formula	space group	case	method	calculated band gap E_g [eV]
MnBi2Se2Te2	#160	+1% biaxial strain in the (0001) plane	PBE+D3(BJ)	0.46
tetragonal lead(II) titanate	-	-1% biaxial strain in the (001) plane	r2SCANh	3.07